r2SCAN gives dissolved Zn in TiB2 (P6/mmm) (rich limits set by the pure elements or spontaneous vacancies, ignoring other compounds) (remark: this method missed its lab check; may not be converged with the cell's size; this route is in doubt) a Ti-rich equilibrium activation enthalpy of diffusion via V_Ti, with its most stable site as the zero of energy of 12.99 eV and an equilibrium E_a for Ti-vacancy-assisted diffusion from the ground-state site, B-rich of 6.99 eV. RPBE on r2SCAN geometries predicts that Zr impurity in hexagonal Ti₅Si₃ (P6₃/mcm) (rich limits set by the pure elements or spontaneous vacancies, ignoring other compounds) (remark: the same calculation in r2SCAN missed its lab check; this route is in doubt) has a Ti-rich equilibrium activation enthalpy of diffusion via V_Ti, with its most stable site as the zero of energy of 5.40 eV and an equilibrium E_a for Ti-vacancy-assisted diffusion from the ground-state site, Si-rich of 4.20 eV.